PBEsol predicts that randomly placed Ti atoms on Al sites in RuAl [Pm-3m] (6.1 per 100 lattice sites, or 12% of the Al sites) has a crystallographic density D_x of 8.14 g/cc and a ΔV/V_0 vs. the defect-free crystal with equal site count (uncertainty ≥ 0.5 percentage points) of 1.1 %.

PBEsol predicts that randomly distributed substitutional Al on Zr sites in Al3Zr4 [P6/mmm] (6.2 per 100 lattice sites, or 11% of the Zr sites) has a crystallographic density D_x of 5.24 g/cc and a ΔV/V_0 vs. the defect-free crystal with equal site count (uncertainty ≥ 0.5 percentage points) of -1.6 %.

rev-vdW-DF2 gives solid Gd(C5Me5)2(C6H8N) (C6H8N has SMILES Cc1ccc(C)[n-]1) (molecular crystal, space group P21/c, 4 formula units per primitive cell, hypothetical packing copied from the Y analogue) a mass per unit volume of 1.529 g/cc and a unique-axis cell parameter of 15.171 Å.

r²SCAN+rVV10 gives neodymium-doped wurtzite GaN (33.3% of cation sites) (stress-free, one quasi-random Ga32Nd16N48 cell) a volumetric mass density of 6.529 g/cc, an effective polar phonon frequency perpendicular to c of 433 1/cm and an effective frequency of polar phonons polarized along c of 379 1/cm.